Computed values

At the r2SCAN+rVV10 level, C12H19Ga (No. 2) shows a bulk modulus B_0 of 10 GPa.
At the r2SCAN level, MoFeNi6 (No. 123) shows a bulk modulus B_0 of 228 GPa.
At the r2SCAN+U level, CoCr3(PO4)4 (No. 6) shows a bulk modulus B_0 of 84 GPa.
According to r2SCAN, K3CaHAs2O8 (No. 12) has a bulk modulus B_0 of 53 GPa.
According to r2SCAN, CaRh3Sn2 (No. 183) has a bulk modulus B_0 of 118 GPa.
According to r2SCAN+rVV10, Sr6RhAu (No. 12) has a bulk modulus B_0 of 17 GPa.
At the r2SCAN level, MnZnSn4 (No. 140) shows a bulk modulus B_0 of 54 GPa.
At the r2SCAN level, MgCuAg2 (No. 139) shows a bulk modulus B_0 of 95 GPa.
At the r2SCAN+rVV10 level, C13H11NO4 (No. 2) shows a bulk modulus B_0 of 13 GPa.
According to r2SCAN+rVV10, Rb2SiAs2 (Ibam) has a bulk modulus B_0 of 24 GPa.
According to r2SCAN, Ta3Mn (No. 123) has a bulk modulus B_0 of 221 GPa.
According to r2SCAN, CaY2Cu2Al7 (No. 166) has a bulk modulus B_0 of 87 GPa.